Within hybrid DFT (HSE06), tetragonal LiYO2 is found to have a computed smallest direct gap of 5.893 eV.